Simulation summary

amorphous InGaZnO4 with 6.9 OH per nm², O atom (in AlClHO; bonded to H and Al, and to Zn of the surface) of the adsorbed product of the step O-AlMeCl* + H2O → O-AlCl(OH)* + CH4 (earlier: AlMe2Cl monomer binds at O-H and loses Me as CH4), coverage 0.86 per nm²
functional: HSE06 ΔSCF on r2SCAN+rVV10 geometries
remark: not checked against measurements; one small patch, and a learned potential made the glass; the surface is metastable, as it has a lower form; the product may have lower forms
core-level O 1s binding-energy shift (relative to O bonded to 2 H in gaseous H2O): -2.70 eV